Calculated properties

formula; symmetry; case; method; remark; result
vacancy-compensated Cr-doped Pca2₁ ZrO2, Cr on 6.25% of cation sites and vacancies on 1.56% of O sites; -; fully relaxed, one Zr30Cr2O63 SQS, lowest unconstrained polarization switching pathway found for 32 f.u.; r2SCAN+rVV10; the saddle is unconfirmed; "transition-state cell volume normalised by the number of cation sites 33.77 Å^3; calculated band gap Eg (at the transition state) 1.77 eV"
amorphous InGaZnO4 (cooled at 270 K/ps); -; "Ga atom (bonded to 4 O; 3.26 Å from the defect) at an O vacancy holding one H (charge +1; as H on metal; the missing O was bonded to 1 In, 1 Ga and 2 Zn; nearest metals Ga at 1.9 Å, Zn at 2.4 Å, Zn at 2.5 Å, In at 2.8 Å and Ga at 3.3 Å)"; LAK on r2SCAN geometries; "such values missed their lab check; a learned potential made the glass"; C_Q(⁷¹Ga) -9.6 MHz
gaseous AlF3(SMe2); -; name: (dimethyl sulfide)trifluoroaluminium; ωB97M-V//ωB97X-D3(BJ); -; change in cation energy upon optimization from the neutral structure to loosely bound fragments -1.42 eV
hydroxylated wurtzite ZnO(0001), with 5.6 bridging OH per nm²; -; etch step *Zn + *OH + HF(g) → *Zn-F + H2O(g) (HF turning OH into H2O), surface area of 1.08 nm² per cell; r2SCAN+rVV10; "not checked against measurements; a higher saddle may lie on the way; the polar slab has an unscreened field; the product is barely a minimum; the saddle covers only a later part of the step; the saddle covers only part of the step"; energy barrier of the back reaction from the adsorbed products 0.03 eV
monoclinic hafnium dioxide; -; S dopant on an O site, O site with Hf coordination number 3 and average bond distance 2.08 Å, supercell moment 1 μB for charge +5, 0 μB for charge +4; HISS; "it has rearranged away from the named sites; one charge is never the lowest (negative U); the same atoms are lower as another defect; an unsure charge correction; the host also self-traps holes; such values missed their lab check"; vertical optical ionization energy, hole to the valence band, initial charge state +5 2.27 eV
a single Al adatom at an A step (with a square microfacet), with Si in every second site of its edge, of Al(111); -; -; transition-state theory on RPBE with r2SCAN+rVV10's prefactor; "the same calculation in r2SCAN+rVV10 missed its lab check on barriers; the adatom is metastable, as it's lower once it enters or rearranges the surface; the added element's arrangement is assumed; only a scale, as the barrier is under 3 kT"; "per-path rate constant for adatom hopping on the terrace at 25 °C 3.9e+11 s⁻¹; per-path rate constant for adatom hopping on the terrace at 100 °C 6e+11 s⁻¹; per-path rate constant for adatom hopping on the terrace at 250 °C 9.7e+11 s⁻¹; per-path rate constant for adatom hopping on the terrace at 400 °C 1.3e+12 s⁻¹"
the gas-phase dissociative ionization e⁻ + AlH2(SMe) → AlH2 + SMe⁺ + 2 e⁻; -; -; PBE0-D3(BJ)//ωB97X-D3(BJ); not checked against measurements; thermodynamic threshold (T = 0 K) 12.87 eV
otherwise hydrogen-covered silicon (110) surface; -; reaction AsH3(g) → AsH2* + H* (dissociative adsorption) at two bonded surface atoms (bare Ge and bare Ge), A = 1.25 nm² per surface cell; transition-state theory on HSE06-D3(BJ)//r2SCAN+rVV10 with a CCSD(T) cluster correction; r2SCAN+rVV10 missed its lab check on barriers; "base-10 logarithm of the rate constant (s⁻¹) at 800 °C, with the adsorbed state as the initial state 9.3; base-10 logarithm of the rate constant (s⁻¹) at 1000 °C, with the adsorbed state as the initial state 9.8"
BaBiCu; P6_3/mmc; r2SCAN-relaxed structure; LAK; "without dispersion, so weakly bound layers or chains may lie too far apart; its Fermi surface is small, so slight doping could change this greatly; it has a gap, or nearly one, in some functional, so may be no metal"; "ballistic conductance per unit area across the (0001) plane 0.00368 ×10¹⁵ S/m²; ballistic conductance per unit area across the (10-10) plane 0.00650 ×10¹⁵ S/m²; ballistic conductance per unit area across the (11-20) plane 0.00653 ×10¹⁵ S/m²; ballistic conductance per unit area across the (10-11) plane 0.00619 ×10¹⁵ S/m²"
PhSH adsorbed on bare Ru(0001); -; molecular adsorption, coverage 0.99 nm⁻²; vdW-DF2; at best metastable, as a reacted form is lower in r2SCAN+rVV10; shortest bond from adsorbate S to surface Ru 2.51 Å
tetragonal (P42/nmc) Hf0.5Zr0.5O2 with Ge on 6.25% of the cation sites; -; clamped to the polar phase's (111) plane at -1% biaxial strain, in its own lowest orientation, one quasi-random Hf15Zr15Ge2O64 cell; r2SCAN+rVV10; the tetragonal cell is distorted, and is tetragonal only on average; "effective coordination number of Ge 4.0; average bond length of Ge 1.785 Å; effective coordination number of Hf 6.3; average bond length of Hf 2.116 Å; effective coordination number of Zr 6.6; average bond length of Zr 2.148 Å"
wurtzite Ga0.75Sc0.25N with Gd on 8.33% of the cation sites; -; stress-free, one quasi-random Ga32Sc12Gd4N48 cell; HSE06; the same calculation in r2SCAN+rVV10 missed its lab check; "high-frequency relative permittivity ε∞ perpendicular to c 5.48; ion-clamped dielectric constant parallel to c 5.59"